Within G₀W₀@r²SCAN + r²SCAN+rVV10 relaxation energies, Sb incorporated on the Mo sublattice in 2H-MoSe2 (remark: a charge may not be stable; not converged with the cell's size; not checked against measurements) is found to have a transition level above valence band (-1/-2) of 1.31 eV.

H-adsorbed Si(100) (θ = 8.5 H/nm², clean starting surface: p(2×2), buckled dimers) (1.18 nm² cell) was studied in r²SCAN+rVV10 (remark: a rebuilt layer, which a real surface needn't reach; from a provisional projection), where its mean H-Si ICOHP (added H bonded to 1 Si) equals -6.09 eV and its mean H-Si bond order ICOBI (added H bonded to 1 Si) equals 0.94.

Within ωB97M-V//PBE0-D3(BJ), the gas-phase reaction IrBr4 → IrBr3 + Br (remark: not checked against measurements; unsure, as CCSD(T) disagrees; a ground state's spin is unsure) is found to have a bond dissociation enthalpy at 298 K of 161.8 kJ/mol, a Gibbs energy of reaction at 298 K and 1 bar of 123 kJ/mol, a Gibbs energy of reaction at 500 K and 1 bar of 95 kJ/mol and a Gibbs energy of reaction at 700 K and 1 bar of 67 kJ/mol.

A C atom (bonded to H, O and 2 C) of intact adsorbed AlMe2(OiPr) on clean (0001) face of Al2O3 in the alpha phase (coverage 0.73 per nm²) was studied in r²SCAN+rVV10 (remark: at best metastable, as a reacted form is lower), where its bond length C-H equals 1.10 Å, its bond length C-O equals 1.44 Å, its bond length C-C equals 1.52 Å and its height above the adsorbate-free surface's top heavy atom equals 3.1 Å.

the O-site Cl dopant in amorphous InGaZnO (In/Ga/Zn = 3/2/1) (at an O site originally bonded to Ga at 1.88 Å, Zn at 1.98 Å, In at 2.36 Å, In at 2.58 Å) was studied in HSE06 (relaxed in HSE06) (remark: a learned potential made the glass; not checked against measurements; one site in one model), where its reaction energy of filling the O vacancy (negative if favourable) (from ½Cl2, charge 0 when empty and +1 when filled, Fermi level at the conduction band minimum) equals -2.75 eV and its reaction energy of filling the O vacancy (negative if favourable) (from ½Cl2, charge +2 when empty and +1 when filled, Fermi level at the conduction band minimum) equals -2.83 eV.

polar orthorhombic (Pca21) HfO2 with Ti on 6.25% of the cation sites ((111) film at +1% biaxial strain, one quasi-random Hf30Ti2O64 cell, uniform polarization reversal through the tetragonal structure) was studied in LDA (remark: not checked against measurements; the tetragonal structure is distorted), where its switching barrier equals 74.5 meV per formula unit, its energy of the reversed state relative to the start, with the dopants left in place equals 3.4 meV per formula unit and its spontaneous polarization (half the charge switched along c) equals 55.1 μC/cm².

Within r²SCAN+rVV10, wurtzite Al0.75Sc0.25N doped with Si (6.25% of cation sites), charge-compensated by cation vacancies (2.08% of cation sites) ((0001) film at +2% biaxial strain, one quasi-random Al32Sc12Si3N48 cell) is found to have a density of 3.288 g/cm³, an effective polar phonon frequency (perpendicular to c) of 594 cm-1 and an effective polar phonon frequency (along c) of 476 cm-1.

Within rev-vdW-DF2, Sc(CH3NC(CH3)NCH2)(Me-amd) adsorbed on Sc/Si-terminated ScSi(010) (axes c < a < b) (Me-amd: N,N'-dimethylacetamidinate) is found to have a net Bader charge on the adsorbate of -1.23 e, a work function change on adsorption (one adsorbate per 1.6 nm²) of -0.24 eV and a highest harmonic wavenumber of the adsorbate of 3049 cm-1.

An In atom (bonded to 5 O; 3.84 Å from the defect) at an O vacancy holding one H (charge +1; as H on metal; the missing O was bonded to 1 In and 2 Ga; nearest metals Ga at 1.8 Å, In at 2.2 Å, Ga at 2.9 Å, Ga at 3.4 Å and Ga at 3.6 Å) in amorphous InGaZnO_x (In/Ga/Zn molar ratio 2/3/1) was studied in r2SCAN (remark: not checked against measurements; a learned potential made the glass; includes a lasting rearrangement of the glass; without the cell's charged background, about 0.2 eV higher per unit of positive charge; with the core hole its sign may differ), where its initial-state In 1s binding-energy shift (relative to its element's mean in the defect-free film) equals 0.10 eV and its initial-state In 1s binding-energy shift (relative to the same atom without the defect) equals -0.08 eV.

An O atom (bonded to 2 In and 2 Zn at 1.99 to 2.24 Å) in amorphous InGaZnO_x (In/Ga/Zn molar ratio 1/3/2) (defect-free, quenched sample 5) was studied in LAK on r²SCAN geometries (remark: such values missed their lab check; a learned potential made the glass), where its quadrupole coupling C_Q of ¹⁷O equals 1.81 MHz.

Within ωB97M-V//ωB97X-D3(BJ), gaseous PH(NHtBu) (name: (tert-butylamido)hydridophosphorus) (remark: not checked against measurements) is found to have an adiabatic ionization energy of 6.57 eV.

Within LAK on r²SCAN geometries, In2O3 (Ia-3) with Al on 3.12% of the In sites (9.5×10²⁰ cm⁻³) (periodic array of neutral dopants, site beside 6 O, at the undoped r2SCAN lattice, site symmetry -3, no spin-orbit coupling) (remark: not checked against measurements; another form is close in energy, and other methods may prefer it) is found to have a number of free carriers per dopant in the host's bands of 0.00.